Simulation summary

In3Sr (P6_3/mmc) (compare: mixture) was studied in DFT (PBEsol), where its volume calculated with the PBEsol functional equals 27.39 A^3/atom and its E_form at the PBEsol level equals -0.369 eV/atom.
In2LaZn2 (I4/mmm) (compare: elements) was studied in DFT (PBEsol), where its volume calculated with the PBEsol functional equals 21.86 A^3/atom and its E_form at the PBEsol level equals -0.435 eV/atom.
Within DFT (PBEsol), Ca3F16Li8Mg (P4/nmm) (compare: mixture) is found to have a volume calculated with the PBEsol functional of 10.25 A^3/atom and an E_form at the PBEsol level of -3.310 eV/atom.
Within DFT (PBEsol), HfN2Zr (R-3m) (compare: structure) is found to have a volume calculated with the PBEsol functional of 11.60 A^3/atom and an E_form at the PBEsol level of -1.913 eV/atom.